DFT results

compound	space group	case	functional	result	experiment
Ag3InI6	C2	(310) surface	r²SCAN+rVV10	surface energy 0.20 J/m²	-
LiNiSbO4	P4_122, no. 91	-	r²SCAN+U	formation energy -1.75 eV per atom	-
SnSb2Te4(0001)	R3m, no. 160	-	r²SCAN+rVV10	surface energy 0.17 J/m²	-
rocksalt PbTe(100)	-	-	r²SCAN+rVV10	semilocal electron affinity 3.80 eV; semilocal ionisation energy 4.82 eV	PbTe (Fm-3m): electron affinity = 4.7 eV, ionisation energy = 5 eV (sum of gap and electron affinity)
Y3SnN2	P63/mmc	(10-12) surface	r²SCAN+rVV10	work function 3.13 eV	-
GeVO(PO4)	Pna2_1, no. 33	-	DFT-HSE06	net magnetic moment 0.00 μB per atom	-
Gd2GeB2O8(101)	Pbcn, no. 60	-	DFT-r2SCAN	surface energy 1.30 J/m²	-
La2MgNiO6	R-3	-	r²SCAN+U+rVV10	formation energy -2.84 eV per atom	-
iron aluminum silicide Fe5AlSi4	P4/mmm, no. 123	C interstitial defect (C(i))	DFT-r2SCAN	binding energy of one added C atom -2.47 eV; volume that one added C atom takes up 8.7 Å³; change of the cell's net moment with one C atom added 0.00 μB	-
zirconium rhenium oxide Zr7ReO16	P1, no. 1	-	DFT-HSE06	theoretical band gap 3.11 eV	-
zirconium nitride Zr5N2	C2/c, no. 15	-	DFT-PBEsol	bulk modulus 156 GPa	-
Fe-Ni compound Fe3Ni4	I4/mmm, no. 139	neutral Ni-site vacancy (V(Ni)), Ni-rich limit	DFT-r2SCAN	formation energy 0.91 eV	-